Formula & System & Method & Remark & Result \\
\hline
the reaction AlClI3* → AlI3* + Cl* on Al/Ni-terminated NiAl(110) & - & r²SCAN+rVV10//rev-vdW-DF2 & this method puts whole depositions too far uphill; an adsorbate has partly split & reaction energy (each species adsorbed separately) 0.60 eV \\
the reaction Al(CH3)Cl2* → AlCl2* + CH3* on Al/Sc-terminated Al3Sc(111) & - & RPBE//rev-vdW-DF2 & this method puts whole depositions too far uphill & reaction energy (each species adsorbed separately) 0.21 eV \\
surface reaction cyclo[CH2CH2CH2CH2CH]* → cyclo[CH2CH2CH2CHCH]* + H* over the Si-terminated (10-12) plane of TaSi2 & - & rev-vdW-DF2 & this method missed its lab check & activation barrier from the adsorbed reactant 1.06 eV \\
gas-phase dissociative ionization e⁻ + AlMe3(thf) → AlMe3 + THF⁺ + 2 e⁻ & thf: tetrahydrofuran & ωB97M-V//ωB97X-D3(BJ) & not checked against measurements & thermochemical threshold energy at 0 K 10.20 eV \\